| crystal | symmetry | method | remark | top optical phonon [cm-1] |
|---|---|---|---|---|
| Nb2O11Sr6 | P1, #1 | r²SCAN | without LO-TO splitting | 778 |